| crystal | symmetry | method | theoretical band gap [eV] |
|---|---|---|---|
| Nb4NiSn2Si | No. 140 | r²SCAN | 0.0 |